First-principles data

According to BEEF-vdW, the (010) surface of Nb3WMo2 in Cm (4.8 Å film) (remark: doubtful: it includes the strain energy of another functional's geometry) has a γ_surf of 3.13 J m⁻².